Compound & Symmetry & Case & Method & Remark & Result \\
\hline
MnGa2F6 & C2/c & - & r2SCAN+U & - & formation energy -2.68 eV/atom \\
triclinic Ca$_{7}$GaTa$_{32}$O$_{88}$ (calcium gallium tantalum oxide) & P1 & - & DFT (r2SCAN) & - & density 7.61 g/cm³; energy above competing phases 13 meV/atom; cohesive energy 7.24 eV/atom \\
cubic intermetallic Pd$_{7}$Cd$_{4}$Ga$_{6}$ & Im$\bar{3}$m & - & DFT (r2SCAN) & - & formation energy -0.45 eV/atom \\
orthorhombic Nd$_{3}$MoO$_{7}$ (neodymium molybdenum oxide) & P2$_{1}$2$_{1}$2$_{1}$ & - & hybrid DFT (HSE06) & 4f moments left out & largest atomic moment 0.45 μB; magnetisation 0.00 T; lead of parallel spins over the best other order -16 meV per magnetic atom \\
hexagonal InB$_{3}$O$_{6}$ & P6$_{3}$mc & - & DFT (r2SCAN) & - & shear modulus 69 GPa; Young's modulus 177 GPa \\
Hg3Cd8FeTe12 & P1 & - & r2SCAN+rVV10 & - & net magnetic moment 0.00 μB/atom \\
orthorhombic La$_{2}$Au$_{3}$Sb (lanthanum gold antimonide) & Pmm2 & - & r2SCAN+rVV10 & - & shear modulus 27 GPa; Young's modulus 74 GPa \\
beta-Ga2Se3 & Cc & neutral Ga vacancy, Ga-rich & r2SCAN+rVV10 & - & formation energy 3.29 eV \\